Computed values

1. SrMgIn3 (I-4m2), neutral In vacancy, site 4e at 0 0 0.39, In-rich: r2SCAN formation energy 1.04 eV
2. low quartz (SiO₂), N replacing O (N_{O}), under the most favorable growth conditions for the defect: r²SCAN with HSE06 band edges formation energy E_f of the defect with charge +1 for a Fermi level at the top of the valence band 1.14 eV, formation energy E_f of the defect with charge 0 for a Fermi level at the top of the valence band 2.52 eV, formation energy E_f of the defect with charge -1 for a Fermi level at the top of the valence band 6.31 eV
3. BaAgTeF (P4/nmm, No. 129), (100) surface, BaAgTeF termination above BaAgTeF: r²SCAN+rVV10 surface energy σ 0.68 J m-2
4. C20H44Li2N4 (P-1), H vacancy, site 2i at 0.46 0.12 0.08: r²SCAN+rVV10 with HSE06 band edges acceptor ionization energy (0/−1) 2.52 eV, E_c − ε(0/−1) 1.82 eV